Computed values

With r2SCAN with a full core hole, we obtain for an O atom (neighbours Ga at 1.84 Å (which has 4 O), Ga at 1.86 Å (4 O), Ga at 2.00 Å (5 O)) in amorphous indium gallium oxide with an atomic In:Ga ratio of 1:2 (defect-free quenched configuration #5, spectral broadening 1 eV, measured ZnO peak used as the energy calibration standard) (remark: not checked against measurements; a learned potential made the glass) an absolute height of the 1st of 4 peaks in the oxygen K-edge absorption spectrum of 0.96 Mb, a peak absorption cross section at the oxygen K edge (2nd peak out of 4) of 0.79 Mb, an O K-edge NEXAFS cross section at the 3rd of 4 maxima of 0.77 Mb and an O K-edge XAS intensity at the top of peak 4 of 4 (as a cross section) of 0.47 Mb. Calculations on Rh interstitial migration in ZrB2 (space group #191) with optB86b-vdW on r2SCAN geometries (remark: not checked against measurements; may not be converged with the cell's size) yield a solution energy at the highest saddle point, relative to bulk Rh of 10.29 eV. Calculations on a Zn atom (neighbours O at 1.97 and 1.97 Å; H at 1.62 Å; nearest metal Ga at 2.74 Å; 1.22 Å from the defect) at an O vacancy holding one H (charge 0; as H on metal; the missing O was bonded to 1 Ga and 2 Zn; nearest metals Zn at 1.2 Å, Ga at 1.7 Å, Zn at 2.5 Å, Zn at 3.3 Å and Ga at 3.4 Å) in amorphous gallium zinc oxide with an atomic Ga:Zn ratio of 1:2 with HSE06 on r2SCAN geometries (remark: not checked against measurements; a learned potential made the glass; it may ionize in a larger cell; the isotropic part lacks core polarization; this form is never the stable one in HSE06) yield a ⁶⁷Zn isotropic hyperfine parameter A_iso of 50.3 MHz, a smallest-magnitude principal value of the ⁶⁷Zn hyperfine tensor of 38.0 MHz, a ⁶⁷Zn hyperfine coupling Ayy (intermediate-magnitude principal value) of 42.0 MHz and a principal value of A(⁶⁷Zn) with the largest magnitude of 71.0 MHz. Calculations on the S_O–Zr_Si center in alpha-quartz SiO2 (charge +1, spin 1/2, about C1 symmetry, nucleus: O with 2 Si at 1.61 to 1.62 Å, 3.24 Å from the atom with the most spin) with HSE06 yield an isotropic part of the ¹⁷O hyperfine tensor of -7.42 MHz, a ¹⁷O dipolar hyperfine coupling T (A∥ = a_iso + 2T) of -2.13 MHz, a CQ(¹⁷O) of -5.38 MHz, a quadrupolar asymmetry parameter ηQ of 0.24, a net spin within the atom's Voronoi cell of 0.017 electrons and a s-projected spin magnetization within the atom's PAW sphere of 0.001 electrons.